Calculated properties

amorphous InGaZnO4, O atom (bonded to 3 In and 1 Zn; 3.45 Å from the defect) at an O vacancy holding two H (charge +2; as one H on metal and a hydroxyl; the missing O was bonded to 2 Ga and 1 Zn; nearest metals Ga at 1.8 Å, Ga at 1.9 Å, Zn at 2.5 Å, Zn at 3.9 Å and Ga at 3.9 Å)
functional: HSE06 on r2SCAN geometries
remark: such values missed their lab check; a learned potential made the glass
C_Q (e²qQ/h) of ¹⁷O: -2.63 MHz